r2SCAN+rVV10 gives Fr5TlCl6 (space group C2/m) a nearest neighbours (Tl–Cl) of 3.27 Å and a nearest neighbours (Fr–Cl) of 3.47 Å.
DFT (r2SCAN) predicts that LaPtCuAl5 (space group Imm2) has an elastic constant (C11) of 180 GPa, an elastic constant (C12) of 72.2 GPa, an elastic constant (C13) of 52.7 GPa, an elastic constant (C22) of 190 GPa, an elastic constant (C23) of 68.4 GPa and an elastic constant (C33) of 182 GPa.
r2SCAN+rVV10 shifted to the HSE06 gap predicts that Rb2PuO2Br4 (space group C2/m) has a refractive index at long wavelengths of 1.83, an electronic permittivity of 3.34, a refractive index at 589 nm of 1.94, a birefringence at long wavelengths of 0.087, a birefringence at 589 nm of 0.219 and an onset of direct absorption at 1 per μm of 2.37 eV.
DFT (r2SCAN) predicts that Pd8AuSb2 (space group C2/m) has a reflectance (450 nm) of 53 %, a reflectance (550 nm) of 56 %, a reflectance (633 nm) of 59 % and a reflectance (650 nm) of 60 %.
r2SCAN+rVV10 gives Rb2HgBe2Br6 (space group P-1) an energy above hull of 62 meV/atom, a cohesive energy of 3.07 eV/atom, a density of 4.08 g/cm³ and a formation energy with spin-orbit coupling of -1.323 eV/atom.
r2SCAN shifted to the HSE06 gap predicts that TlBrO4 (space group Pnma) has a refractive index at long wavelengths of 1.84, an electronic permittivity of 3.38, a refractive index at 589 nm of 1.87, a birefringence at long wavelengths of 0.030, a birefringence at 589 nm of 0.034 and a Abbe number of 33.
hybrid DFT (HSE06) predicts that K3Fe(PO4)2 (space group P-3m1) has a calculated band gap of 3.21 eV.
r2SCAN+rVV10 gives GdICl2 (space group C2/m) a nearest neighbours (Gd–Cl) of 2.67 Å and a nearest neighbours (Gd–I) of 3.05 Å.